Simulation summary

| compound | case | theory | remark | result |
|---|---|---|---|---|
| reaction Ru(Me-amd)* → Ru(CH3NC(CH3)NCH2)* + H* on Ru(0001) | Me-amd: N,N'-dimethylacetamidinate | harmonic transition-state theory on RPBE//rev-vdW-DF2 | - | log10(k$_{1}$/s⁻¹), forward step, T = 200 °C 7.0; log10(k$_{1}$/s⁻¹), forward step, T = 300 °C 7.9; log10(k$_{1}$/s⁻¹), forward step, T = 400 °C 8.6; base-10 logarithm of the per-site reverse rate constant in s⁻¹ at 300 °C and unit coverages 1.4 |
| H-transfer step from adsorbed CH$_{3}$CCH to the Mo(321) surface, CH$_{3}$CCH* → CH$_{3}$CC* + H* | - | harmonic transition-state theory on optB88-vdW//rev-vdW-DF2 | the same calculation in rev-vdW-DF2 missed its lab check on barriers | log10(k$_{1}$/s⁻¹), forward step, T = 200 °C 6.6; log10(k$_{1}$/s⁻¹), forward step, T = 300 °C 7.7; log10(k$_{1}$/s⁻¹), forward step, T = 400 °C 8.6; base-10 logarithm of the per-site reverse rate constant in s⁻¹ at 300 °C and unit coverages 4.0; log10 of the reaction probability per incident gas molecule at 300 °C 0.0 |
| reaction Rh(acac)(cod)* → Rh(cod)* + acac* on Rh(211) | acac: acetylacetonate, cod: 1,5-cyclooctadiene | harmonic transition-state theory on r²SCAN+rVV10//rev-vdW-DF2 | the same calculation in rev-vdW-DF2 missed its lab check on barriers; DFT didn't follow the whole path; the slab's lower magnetic state isn't used | log10(k$_{1}$/s⁻¹), forward step, T = 200 °C 9.8; log10(k$_{1}$/s⁻¹), forward step, T = 300 °C 10.4; log10(k$_{1}$/s⁻¹), forward step, T = 400 °C 10.9; base-10 logarithm of the per-site reverse rate constant in s⁻¹ at 300 °C and unit coverages -3.0; log10 of the reaction probability per incident gas molecule at 300 °C 0.0 |
| O-transfer step from adsorbed CF$_{3}$CO to the Ir(111) surface, CF$_{3}$CO* → CCF$_{3}$* + O* | - | harmonic transition-state theory on r²SCAN+rVV10//rev-vdW-DF2 | the same calculation in rev-vdW-DF2 missed its lab check on barriers | log10(k$_{1}$/s⁻¹), forward step, T = 200 °C -2.3; log10(k$_{1}$/s⁻¹), forward step, T = 300 °C 0.4; log10(k$_{1}$/s⁻¹), forward step, T = 400 °C 2.2; base-10 logarithm of the per-site reverse rate constant in s⁻¹ at 300 °C and unit coverages -4.2 |